Calculations on ordered Mg0.25Cd0.75S (Amm2) (uniaxial strain ε = -3% along [001]) with DFT (PBE) yield a distance from magnesium to the furthest atom in its first coordination sphere of 2.486 Å and a strain averaged over the two transverse directions of 1.243 %.